Simulation summary

compound	symmetry	case	functional	result
ordered Zr0.5Ti0.5As	P-3m1, #164	(11-20) facet, 7.4 Å film	DFT-PBEsol	density of states within about 0.2 eV of the Fermi level 0.747 states/eV per atom
Hf2IrNi3Si4	P-4m2, #115	Zr at the Hf position (ZrHf), 1 in 8	DFT-PBEsol	substitution energy -0.3 eV
Co3Pt2Pd2Ni	P-4m2, #115	Al at the Co position (AlCo) (site 3 of 3), 1 in 12	DFT-r2SCAN	lattice constant a 3.833 Å; lattice constant c 7.243 Å; mean distance from the doped site to its 12 nearest neighbours 2.677 Å; change in volume per atom 0.722 %
ordered Ga0.4Al0.6P0.2As0.8	Imm2, #44	(010) facet, 8.0 Å film	DFT-HSE06	surface energy 0.8 J/m²